Simulation summary

[PBEsol+DMFT] Fe1 Ta5 [P4/mmm, #123], -2.4% (100) biaxial strain: computed E_g = 0.00 eV
[MACE-MPA-0 (machine-learned potential)] ordered La₅Mg₀.₅Cd₀.₅ [I4/mmm, #139]: C44 = 27.17 GPa, Hill-averaged Poisson ratio = 0.227, longitudinal sound speed in the polycrystalline material = 2.935 km s⁻¹, transverse acoustic velocity v_T in polycrystalline form = 1.744 km s⁻¹, Debye temperature from elastic constants = 176.4 K
[DFT (PBEsol)] C1 N1 Nb4 V2 [P3̄m1, #164]: formation enthalpy = -0.31 eV per atom
[AM05] CuSb2 [Pnnm]: computed E_g = 0.00 eV